{"formula": "hydroxylated m-HfO2(-111) surface with terminal OH, bridging OH and H2O coverages of 2.3, 2.3 and 2.3 nm⁻²", "case": "surface Hf atom (bonded to 6 O, and to Cl of the adsorbate; 1.9 Å below the adsorbate-free surface's top heavy atom; one of 2 alike) beside reacted Si2Cl6 (split into Cl4Si2 (on O) and 2 × Cl (on Hf)), surface coverage 0.76 nm⁻²", "xc": "PBEsol ΔSCF on r2SCAN+rVV10 geometries", "remark": "its lab check passed, but had no case like this; its calibration, in a metal, may not carry over; other products may be lower; less sure for a transition metal in a compound", "core-level Hf 4f7/2 binding energy (from the vacuum level of the adsorbate-free surface, calibrated to one measured line) [eV]": 20.59}